Simulation summary

With r2SCAN+rVV10, we obtain for VNi5 (P4/mmm) (remark: doubtful: it includes the strain energy of another functional's geometry) an E_f of -0.05 eV atom⁻¹.
Calculations on SrLaZn₃In intermetallic (P3m1) with HSE06 yield an E_f of -0.40 eV atom⁻¹.
With BEEF-vdW, we obtain for Ta2W3Ru4 (P-3m1) an E_f of 0.04 eV atom⁻¹.
With r²SCAN, we obtain for the barium ruthenium nickel arsenide BaRuNiAs₂ (I-4m2) an E_f of -0.75 eV atom⁻¹.